{"formula": "orthorhombic ZrNF", "sg": "Fmmm, no. 69", "xc": "r2SCAN+rVV10", "crystallographic density D_x [g/cm^3]": 5.08, "cohesive energy [eV/atom]": 6.74}
{"formula": "La2ZnNiO6", "sg": "R-3", "case": "element: O, temperature: 1200, vacancies: 2", "xc": "PET-MAD corrected by r2SCAN+U, by classical dynamics", "remark": "an upper limit", "log₁₀ of the oxygen self-diffusion coefficient (or its upper limit) from molecular dynamics with a DFT-corrected interatomic potential at 1200 K with 2% of O sites vacant [cm²/s]": -7.34, "base-10 logarithm of the partial ionic conductivity of oxygen at 1200 K with 2% of O sites unoccupied (value or upper bound) [log₁₀ of S/cm]": -1.86}
{"formula": "AlN, doped with 10^19 cm⁻³ Mg, grown at 1400 °C with anion share 1", "xc": "r2SCAN", "remark": "an upper limit", "log10 of the compensating charge density in cm⁻³": 12}
{"formula": "tetragonal BaMgPd", "sg": "P4/nmm, no. 129", "case": "(001) face", "xc": "DFT-r2SCAN", "γ_surf [J/m2]": 0.2}
{"formula": "Zn3Sb4O6F6", "sg": "I-43m", "xc": "DFT-r2SCAN", "net spin moment [μB/atom]": 0.0}
{"formula": "GaSb with +0.1% applied strain", "xc": "DFT-PBEsol", "formation energy relative to the binaries [meV per atom]": 0.0}
{"formula": "O3-NaTiO₂", "sg": "R3̄m, no. 166", "xc": "DFT-PBE", "maximum atomic magnetic moment μ_max [Bohr magnetons]": 0.17, "spontaneous magnetization [T]": 0.00, "absolute spin polarisation at the Fermi level [%]": 0.0, "ferromagnetic stabilization energy relative to the lowest competing magnetic order [meV per magnetic atom]": -1}
{"formula": "tetragonal CsZr₂Ga₂Te₂", "sg": "I4/mmm, no. 139", "xc": "r2SCAN+rVV10", "ΔH_f [eV/atom]": -0.9}
{"formula": "SrAl2Se4", "sg": "Cccm", "xc": "r2SCAN+rVV10", "crystallographic density D_x [g/cm^3]": 4.09, "energy relative to competing phases [meV per atom]": -78, "cohesive energy [eV/atom]": 4.36}
{"formula": "cubic AmO", "sg": "Fm3̄m, no. 225", "xc": "the free ion's multiplets", "effective magnetic moment of the free f ion at room temperature [Bohr magnetons]": 1.1}
{"formula": "CsAs4O6I", "sg": "P6/mmm", "xc": "DFT-HSE06", "calculated bandgap energy [eV]": 3.6}
{"formula": "triclinic MgNiSb₂F₁₆", "sg": "P1̄, no. 2", "case": "(001) face", "xc": "HSE06, with the vacuum from r2SCAN+rVV10", "HSE06 ionization potential [eV]": 12.36, "HSE06 electron affinity [eV]": 9.23}